Calculated properties

compound & system & functional & remark & result \\
\hline
amorphous In-Ga-Zn oxide (In:Ga:Zn = 1:4:1) & O atom (of a hydroxyl; neighbours Ga at 2.03 Å (which has 5 O), Ga at 2.06 Å (5 O), In at 2.49 Å (5 O); H at 0.983 Å; 0.98 Å from the defect) at interstitial H (charge -1; as a hydroxyl; nearest metals Ga at 2.4 Å, Ga at 2.5 Å, Ga at 2.6 Å, Ga at 3.0 Å and In at 3.1 Å) & HSE06 on r²SCAN geometries & such values missed their lab check; a learned potential made the glass; metals trap two of the electrons, and in HSE06 such forms are almost never as stable as charge +1 & quadrupole coupling C_Q of ¹⁷O -5.78 MHz; field-gradient asymmetry η 0.30 \\
zinc-blende InP & $\mathrm{O_{P}}$-$\mathrm{Si_{In}}$ complex, charge +1, spin 1/2, about Cs symmetry, nucleus: Si with 1 O at 1.62 Å and 3 P at 2.30 to 2.37 Å, part of the defect, 4.22 Å from the atom with the most spin & HSE06 & this charge is never the stable one & net spin on the atom (in its Voronoi cell) 0.012 electrons; net s spin on the atom (in its PAW sphere) 0.002 electrons; net p spin on the atom (in its PAW sphere) 0.006 electrons \\